First-principles data

| crystal | symmetry | system | functional | conduction band minimum below the vacuum level [eV] |
|---|---|---|---|---|
| monoclinic SrGeN2 | P21/c, monoclinic | (001) surface, 13.1 Å slab | HSE06 | 1.29 |